Within r²SCAN+rVV10, AuSe4S2Cl2 in P-1, no. 2 is found to have a hole mass (at 20° from the normal to the ab plane) of 3.2 m_e, a hole mass (at 14° from [1−10]) of 5.7 m_e and a hole mass (at 28° from [110]) of 15 m_e.

Within r²SCAN+rVV10, Rb2AsBr5 in I4mm, no. 107 is found to have a hole mass (in the ab plane) of 1.4 m_e.